{"formula": "ferroelectric Pca2_1 ZrO2(001) film sandwiched between Ti-terminated TiN(111) electrodes under short-circuit conditions", "case": "8 cation planes thick, rock-salt TiN strained to fit the film, abrupt single-domain model, polarization counted from cubic fluorite, with 1/2 O removed and 1/2 F added for each outermost cation at its top interface", "xc": "r2SCAN+rVV10", "remark": "not checked against measurements; a band edge is near the Fermi level in r2SCAN+rVV10, so carriers may spill into the film; electrons in the film probably pin an interface's barrier", "difference between the polarities in the two interfaces' mean electron barrier (polarized up minus down) [eV]": 0.27}
{"formula": "Nb", "sg": "Im-3m", "case": "brittle cleavage parallel to the (211) crystallographic plane, interlayer spacing 1.35 Å at the cleavage plane", "xc": "r²SCAN", "remark": "r2SCAN probably overstates the clean faces' magnetism", "rigid separation energy (at a rigid opening of 0.15 Å) [J/m²]": 0.077, "rigid separation energy (at a rigid opening of 0.3 Å) [J/m²]": 0.292, "rigid separation energy (at a rigid opening of 0.45 Å) [J/m²]": 0.607, "rigid separation energy (at a rigid opening of 0.6 Å) [J/m²]": 0.986, "rigid separation energy (at a rigid opening of 0.8 Å) [J/m²]": 1.534, "rigid separation energy (at a rigid opening of 1.05 Å) [J/m²]": 2.210}
{"formula": "GaN", "case": "manganese-boron pair (Mn_Ga–B_Ga), charge 0, C1 symmetry, local vibrational mode: the 5th highest of 9, mostly of atoms other than the defect's B, in a phonon gap", "xc": "r²SCAN", "share of the mode's kinetic energy (on a nearby N)": 0.34, "share of the mode's kinetic energy (on an N 1.66 Å from the defect's B)": 0.13, "share of the mode's kinetic energy (on an N 1.68 Å from the defect's B)": 0.08, "share of the mode's kinetic energy (on an N 1.62 Å from the defect's B)": 0.08, "share of the mode's kinetic energy (on an N 1.67 Å from the defect's B)": 0.07, "share of the mode's kinetic energy (on a nearby Mn)": 0.03}
{"formula": "α-cristobalite SiO2(101) with 4.9 single silanols per nm²", "case": "C atom (bonded to 3 H and C; one of 8 alike) of intact adsorbed Zr(OiPr)4, coverage 0.61 per nm²", "xc": "r2SCAN ΔSCF on r2SCAN+rVV10 geometries", "remark": "not checked against measurements; at best metastable, as a reacted form is lower", "core-level C 1s binding-energy shift (relative to C bonded to 3 H and C in gaseous Zr(OiPr)4) [eV]": -0.14, "initial-state part of the C 1s shift (relative to C bonded to 3 H and C in gaseous Zr(OiPr)4) [eV]": 0.32, "final-state (screening) part of the C 1s shift (relative to C bonded to 3 H and C in gaseous Zr(OiPr)4) [eV]": -0.46}
{"formula": "the gas-phase protolysis Ir(acac)(CO)2 + CH3SH → Ir(CH3S)(CO)2 + Hacac", "case": "Hacac: acetylacetone (enol), acac: acetylacetonate", "xc": "ωB97M-V//ωB97X-D3(BJ)", "Eckart tunneling factor at the highest transition state (100 °C)": 1, "Eckart tunneling factor at the highest transition state (200 °C)": 1, "Eckart tunneling factor at the highest transition state (300 °C)": 1, "Eckart tunneling factor at the highest transition state (400 °C)": 1}
{"formula": "WSi2", "sg": "I4/mmm", "case": "N bound to the W vacancy, N coordinated by 4 Si", "xc": "r²SCAN", "remark": "rough, from a coarse k-mesh", "relaxation volume [Å³]": 0.8}
{"formula": "reaction Ru(dmbd)(CO)3* → Ru(CO)3* + dmbd* on Al-terminated RuAl(100) precovered with 4.3 C2H5 per nm²", "case": "1.61 nm² cell, dmbd: 2,3-dimethylbutadiene", "xc": "RPBE//rev-vdW-DF2", "remark": "a lower path may have been missed; DFT didn't follow the whole path; the reactant is unbound in this method, so this means little", "activation barrier from the adsorbed reactant [eV]": 2.78}
{"formula": "Sc2O3 (amorphous)", "case": "one N2 molecule, at one cell's bottleneck, in a ring of 4 Sc and 4 O atoms, centred 1.6 Å from the nearest atom of the undisturbed glass, closest contact N to O 2.10 Å", "xc": "r2SCAN+rVV10", "remark": "a learned potential made the glass; bonds of the glass change; for the intact gas, which may also react with the glass; a lower path may be missing", "length of the hop over the barrier [Å]": 3.7, "largest net move of an atom of the glass in the hop over the barrier [Å]": 0.9, "barrier of that single hop from its shallower side (at coarser settings) [eV]": 1.37, "barrier of that single hop from its deeper side (at coarser settings) [eV]": 2.40}
{"formula": "CH2OH adsorbate on Ru(10-15) precovered with ethylcyclopentadienyl at an areal density of 1.8 nm⁻²", "case": "lateral cell area: 1.69 nm²", "xc": "RPBE//rev-vdW-DF2", "remark": "the same calculation in rev-vdW-DF2 missed its lab check on clean surfaces; the clean surface's cell may differ in width", "change in adsorption energy from the clean surface (positive if weaker) [eV]": 0.39}
{"formula": "diamond(111), with one H on each top C atom", "case": "ordered monolayer of the alkene C6H12 (C-H* + R-CH=CH2 → C-CH2CH2R*, R = butyl), 3.65 molecules per nm², 1 per cell", "xc": "rev-vdW-DF2", "remark": "this kind of calculation missed its lab check", "monolayer thickness (from the uncoated surface's top atom to the molecules', not counting H) [Å]": 6.1}
{"formula": "amorphous mixed oxide of indium, gallium and zinc in the atomic proportions 5:1:6", "case": "O atom (bonded to 2 In and 2 Zn; 2.09 Å from the defect) at an O vacancy with one H 3.7 Å away (charge -1; as H on metal; the missing O was bonded to 2 In and 2 Zn; the metals nearest to the vacant site are Zn at 1.8 Å, In at 2.0 Å, Zn at 2.3 Å, In at 2.7 Å and In at 3.4 Å)", "xc": "HSE06 on r2SCAN geometries", "remark": "such values missed their lab check; a learned potential made the glass; it may ionize in a larger cell; metals trap two of the electrons, and in HSE06 such forms are almost never as stable as charge +1", "quadrupole coupling C_Q of ¹⁷O [MHz]": 2.79}
{"formula": "V_O near the a-La2O3/a-SiO2 interface", "case": "at a depth of 2.9 Å in amorphous La2O3 from interface 2, 4-fold coordinated by La", "xc": "r²SCAN", "remark": "one site in one model; includes a wider rearrangement of the stack; the carrier is trapped on other atoms nearby; not converged with the cell's size; a lower structure may be missing; the same calculation in HSE06 missed its lab check", "effective correlation energy U (charge +1) [eV]": 0.54}